compound; symmetry; method; in-plane (ab) hole effective mass [mₑ]; c-axis hole mass mh,c [mₑ]
Cs₂LaLuS₄; P3̄m1; r2SCAN+rVV10; 2.6; 7.0